Calculated properties

| Crystal | System | Functional | Remark | Distance from the attacked Si to the leaving C [Å] | Distance from the attacked Si to the molecule's F [Å] | Distance from the molecule's F to the transferred H [Å] | Distance from the leaving C to the transferred H [Å] |
|---|---|---|---|---|---|---|---|
| organosilicate glass (SiCOH) with 25% of the bridging O atoms replaced by CH₂ (Si₃₂C₁₆O₄₈H₃₂ supercell) | reaction Si-C + HF → Si-F + H-C of one molecule with one Si-C bond, pre-reaction complex at one 1.86 Å Si–C bond chosen for a low-energy transition state, attacked Si bonded to 2 O and 2 C, leaving C bonded to 2 H and 2 Si at 105°, 106° and 126° to that bond | r2SCAN+rVV10 | the glass is a bond-switching model | 1.86 | 3.11 | 0.96 | 2.70 |